DFT results

[r2SCAN meta-GGA] 4H-SiC in P63mc, P on C's site next to a vacancy of C, on the hexagonal site of C and the quasi-cubic site of C, net spin 0 μB at charge +1 and 1 μB at charge 0 (remark: one charge is never the lowest (negative U)): mass-weighted displacement ΔQ between the charge states (+1/0) = 2.17 amu^½ Å, largest displacement of an atom between the charge states (+1/0) = 0.28 Å
[HISS] diamond cubic Si, substitutional carbon impurity complexed with a chlorine interstitial, total spin moment of 1 μB in the 0 charge state and 0 μB in the -1 charge state, with a metastable structure in the -1 charge state (remark: one charge would lose its carrier to a band): mass-weighted displacement ΔQ between the charge states (0/-1) = 1.28 amu^½ Å, largest displacement of an atom between the charge states (0/-1) = 0.19 Å
[HSE06 hybrid DFT] cubic GaP, phosphorus antisite on the gallium site, total magnetic moment 0 μB for q = 0 and 1 μB for q = -1: mass-weighted displacement ΔQ between the charge states (0/-1) = 2.07 amu^½ Å, largest displacement of an atom between the charge states (0/-1) = 0.21 Å
[HISS] monoclinic HfO2 in P21/c, In on Hf's site next to interstitial H, net spin 1 μB at charge -1 and 0 μB at charge -2, in a metastable form at charge -1 (remark: one charge is never the lowest (negative U); the pair isn't bound at some charges): mass-weighted displacement ΔQ between the charge states (-1/-2) = 3.71 amu^½ Å, largest displacement of an atom between the charge states (-1/-2) = 0.57 Å